{"formula": "orthorhombic PdMg2O4", "sg": "Imma, no. 74", "case": "valence-band holes", "xc": "HSE06 + spin-orbit coupling", "300 K Seebeck coefficient when doped to 1e+18 carriers per cubic centimeter [μV K⁻¹]": 649, "300 K Seebeck coefficient when doped to 1e+19 carriers per cubic centimeter [μV K⁻¹]": 452, "300 K Seebeck coefficient when doped to 1e+20 carriers per cubic centimeter [μV K⁻¹]": 260, "300 K Seebeck coefficient when doped to 1e+21 carriers per cubic centimeter [μV K⁻¹]": 107}
{"formula": "3R-CuLaO2", "case": "electron carriers", "xc": "HSE06 + spin-orbit coupling", "max. power factor/τ (T = 300 K) [×10¹⁰ W/(m K² s)]": 13, "max. power factor/τ (T = 600 K) [×10¹⁰ W/(m K² s)]": 34, "max. power factor/τ (T = 900 K) [×10¹⁰ W/(m K² s)]": 57}
{"formula": "GaN", "sg": "P42/mnm", "xc": "r2SCAN meta-GGA", "root-mean-square displacement of gallium along the c axis at 298 K [angstrom]": 0.058, "√⟨u_⊥c²⟩ of Ga at 298 K [angstrom]": 0.062, "root-mean-square displacement of nitrogen along the c axis at 298 K [angstrom]": 0.062, "√⟨u_⊥c²⟩ of N at 298 K [angstrom]": 0.066}
{"formula": "CaWO4", "sg": "P2/c", "case": "at 300 K", "xc": "r2SCAN meta-GGA", "cubic force at classical thermal amplitudes (% of harmonic)": 14, "Γ_4ph as a percentage of Γ_total for heat-carrying phonons": 12, "off-diagonal contribution to lattice thermal conductivity in percent": 11}
{"formula": "orthorhombic CuBaF5", "sg": "Immm, no. 71", "xc": "r2SCAN meta-GGA", "conduction-band Fröhlich electron–phonon coupling constant": 12.8, "effective LO phonon energy ħω_LO [meV]": 30}
{"formula": "TiTeSe4", "sg": "Imma", "case": "holes", "xc": "r²SCAN + spin-orbit coupling", "remark": "The undoped crystal's own electrons and holes change the coefficient by 10 μV/K or more up to 10¹⁸ per cm³ at 300 K, up to 10¹⁹ at 600 K and up to 10²⁰ at 900 K, and the second set's often at heavier doping and lower temperature too. Those values hang on the gap, and on giving electrons and holes the same relaxation time. r2SCAN usually makes a gap too narrow. HSE06 gives these bands a gap of 0.45 eV", "600 K Seebeck coefficient when doped to 1e+18 carriers per cubic centimeter [μV K⁻¹]": 105, "600 K Seebeck coefficient when doped to 1e+19 carriers per cubic centimeter [μV K⁻¹]": 158, "600 K Seebeck coefficient when doped to 1e+20 carriers per cubic centimeter [μV K⁻¹]": 121}
{"formula": "cubic Cs3SbO3", "sg": "P213, no. 198", "case": "at 300 K", "xc": "r²SCAN+rVV10", "lattice thermal conductivity (kL) [W/(m·K)]": 0.70, "lattice thermal conductivity without isotope scattering [W/(m·K)]": 0.70, "lattice thermal conductivity at a crystallite size of 100 nm [W/(m·K)]": 0.59, "lattice heat diffusivity [mm²/s]": 0.51, "isochoric heat capacity per unit volume [MJ/(m³ K)]": 1.39, "mode-heat-capacity-weighted average anharmonic linewidth as a percentage of frequency": 5.6}
{"formula": "cubic ZrHfSr2O6", "sg": "Fm-3m, no. 225", "case": "electron carriers", "xc": "r²SCAN + spin-orbit coupling", "900 K Seebeck coefficient when doped to 1e+18 carriers per cubic centimeter [μV K⁻¹]": -672, "900 K Seebeck coefficient when doped to 1e+19 carriers per cubic centimeter [μV K⁻¹]": -474, "900 K Seebeck coefficient when doped to 1e+20 carriers per cubic centimeter [μV K⁻¹]": -282, "900 K Seebeck coefficient when doped to 1e+21 carriers per cubic centimeter [μV K⁻¹]": -124}